rev-vdW-DF2//r²SCAN+rVV10 run on amorphous HfO₂ surface with an OH density of 6.7 nm⁻², reaction O-H* + Ru(EtCp)2 → O-Ru(EtCp)* + EtCpH (Ru(EtCp)2 = bis(ethylcyclopentadienyl)ruthenium) at a full inhibitor layer of (dimethylamino)trimethylsilane (bound by SiMe3(NMe2) + H* → SiC3H9* + C2H7N; 2.5 per nm²), 1.19 nm² cell (remark: not checked against measurements; one patch of a glass that a learned potential made) finished: ΔE_rxn (separated reactants → separated products) = 1.64 eV
RPBE//rev-vdW-DF2 run on Ti(N(CH₃)₂)2Cl₂* + AlH₃* → Ti(N(CH₃)₂)2Cl* + AlH₃Cl* on the Al-terminated Al₃Ti(110) surface (remark: this method puts whole depositions too far uphill) finished: ΔE_rxn (species adsorbed separately) = -0.24 eV
RPBE//rev-vdW-DF2 run on dissociative step CoF → Co + F with all species adsorbed on Co/Si-terminated CoSi(100) (remark: this method puts whole depositions too far uphill) finished: ΔE_rxn (species adsorbed separately) = -0.06 eV
rev-vdW-DF2//r²SCAN+rVV10 run on otherwise clean Si(001)-2×1, with its top layer of Ge, reaction SiH2* → SiH* + H* (decomposition of an adsorbed fragment; the group's H moves to a surface Ge atom that is bonded to its site) bridging neighbouring atoms of two dimers in one row (Ge and Ge), 2.36 nm² cell (remark: not checked against measurements; the reference surface relaxed to a lower form) finished: ΔrE = 0.39 eV, ΔEr (product at best site found) = -0.21 eV